crystal	system	functional	remark	log10 of the rate of crossing the barrier in s⁻¹ (from the gas at 1 Torr, per free site, 25 °C)	log10 of the rate of crossing the barrier in s⁻¹ (from the gas at 1 Torr, per free site, 250 °C)	log10 of the rate of crossing the barrier in s⁻¹ (from the gas at 1 Torr, per free site, 600 °C)
F-covered α-cristobalite SiO2(101), 4.9 F per nm²	etch step (*O)SiF3 + F(g) → *O• + SiF4(g) (F• breaking the last Si-O back bond, from the Si side; once the site has reacted with 2 HF), 1.63 nm² surface cell	transition-state theory on HSE06-D3(BJ)//r2SCAN+rVV10 with a ωB97M-V cluster correction	r2SCAN+rVV10 missed its lab check on barriers; a barrierless path may exist; semilocal DFT tends to lower or remove radicals' barriers	-3.0	0.0	1.7